DFT results

Crystal, Space group, System, Theory, Remark, Result
AlIn2GaAs2P2, No. 35, -, LDA, -, volume 23.5 Å³ per atom
MgZnO2, No. 160, "(11-20) surface, slab thickness = 8.2 Å", LDA, -, ionization potential 5.82 eV
Hf4CN2, No. 67, "neutral Hf vacancy (next to 4 N), 28-atom cell, μ_i = μ_i(pure element)", PET-MAD-S 1.6 (machine-learned potential), -, defect formation energy 3.08 eV
SnGeO4, No. 113, "(100) surface, slab thickness = 4.7 Å", PBE, -, surface energy 0.68 J/m²
FeNiB2, P21/m, "(010) surface, 6.0 Å film", PBE, doubtful: it includes the strain energy of another functional's geometry, surface energy 2.92 J/m²
KLiTe, P4/nmm, "neutral Li-on-Te antisite, under +1.5% of biaxial strain in the (001) plane, 24-atom cell", PBEsol, -, mean outward shift of the defect site's first shell of neighbours 0.091 Å; largest shift of a host atom 0.154 Å
La2Ti2O7, No. 36, -, r2SCAN, -, lattice constant a 3.909 Å; lattice constant b 25.59 Å; lattice constant c 5.579 Å
In3AlP3Sb, No. 160, -, r2SCAN, -, calculated gap between filled and empty levels 0.000 eV
ZrWAlC, P-6m2, "neutral C vacancy, 32-atom cell", PBEsol, -, density of states within about 0.4 eV of the Fermi level 0.573 states/eV per atom
Bi3SbSeTe5, P1, -, PBE+D3(BJ), -, lattice constant a 4.320 Å; lattice constant b 7.472 Å; lattice constant c 10.29 Å
zinc-blende InSb, F-43m, "(110) surface, 13.9 Å film", LDA, doubtful: it includes the strain energy of another functional's geometry, surface energy 0.55 J/m²
Cd6SSe5, No. 146, "neutral Se vacancy (site 2 of 3), 24-atom cell, μ_i = μ_i(pure element)", PBEsol, -, defect formation energy 2.75 eV
B2 AlRu, Pm-3m, "(110) surface, 6.4 Å film", r2SCAN, -, work function 4.75 eV
SnC, P63mc, -, HSE03, -, calculated widest gap near the Fermi level 1.611 eV; calculated gap between filled and empty levels 1.611 eV
TaNbAl6, Cmmm, -, AM05, -, density of states within about 0.4 eV of the Fermi level 0.170 states/eV per atom
HfMoN2, No. 187, "(11-20) surface, slab thickness = 7.3 Å", PBE, -, work function 3.02 eV
Ga3NPAs, No. 8, "(010) surface, slab thickness = 7.3 Å", r²SCAN+D3(BJ), -, ionization potential 5.59 eV
BN, -, "(110) film, about 9 Å thick", LDA, -, electron affinity 4.67 eV
R8 Si, R-3, "(11-20) surface, 7.0 Å film, hydrogen-capped", r2SCAN, -, ionization potential 4.99 eV
Al5In3O12, No. 1, -, PBEsol, doubtful: it includes the strain energy of another functional's geometry, energy of mixing from In2O3 and Al2O3 in the Pbcn structure 18.66 meV/atom
Ge3C, No. 187, -, PBEsol, -, elastic constant C33 240.2 GPa; elastic constant C44 44.49 GPa; Poisson's ratio (Hill average) 0.304; longitudinal speed of sound in a polycrystal 5.114 km/s; transverse speed of sound in a polycrystal 2.712 km/s; elastic Debye temperature 348.4 K
Y3Pd4, R-3, "neutral Y-on-Pd antisite (site 2 of 3), 28-atom cell", BLYP, -, density of states within about 0.4 eV of the Fermi level 0.593 states/eV per atom
IrPtAg2, No. 25, -, PET-OMat-S (machine-learned potential), -, energy of mixing from IrAg and PtAg in the P-6m2 structure 22.43 meV/atom
delafossite AgAlO2, R-3m, "Sc substituting for Al, 1 in 7", r2SCAN, -, substitution energy -0.62 eV